DFT results

aqueous-phase Si–H scission of SiF₃-H by the OH⁻ ion (associative alternative to the lowest reaction path identified, at 1 M etchant with 3 more explicit waters) was studied in PBE0-D3(BJ)/SMD//B3LYP-D4 (remark: this method missed its lab check; rough, as a constrained structure stands in for a saddle), where its ΔG‡(25 °C, largest rise from reactants or any earlier minimum) equals 92.1 kJ mol⁻¹.

the surface reaction CH₃NC(CH₃)NCH(ads) + O(ads) → CH₃NC(CH₃)NC(ads) + OH(ads) on Cu(111) was studied in rev-vdW-DF2 (remark: this method missed its lab check), where its E_act vs. separately adsorbed reactants equals 0.84 eV.

Within rev-vdW-DF2, the surface reaction NH₃(ads) + Cl(ads) → NH₂(ads) + HCl(ads) on Ni(111) (remark: not checked against measurements) is found to have a surface reaction energy ΔE, each adsorbate in its own cell of 1.71 eV.

Within transition-state theory on rev-vdW-DF2//r2SCAN+rVV10, the etch step (*NH)(*O)2SiF + HF(g) + NH3(g) → (*NH)(*O)SiF2 + *OH + NH3(g) (HF breaking the Si-O back bond, with NH3 as the proton's relay; NH in place of one of the site's O neighbours) on OH-terminated SiO₂(101) (α-cristobalite, single silanols, 4.9 OH nm⁻²) (1.63 nm² surface cell) (remark: r2SCAN+rVV10 missed its lab check on barriers; a barrierless path may exist; a lower adsorbed state, with the proton already passed, may exist; the products lie above the transition state; the saddle may be that of another motion) is found to have a log10 of the rate constant in s⁻¹ for reaction from the adsorbed state at 25 °C of -8.3, a log10 of the rate constant in s⁻¹ for reaction from the adsorbed state at 250 °C of 0.6 and a log10 of the rate constant in s⁻¹ for reaction from the adsorbed state at 600 °C of 5.4.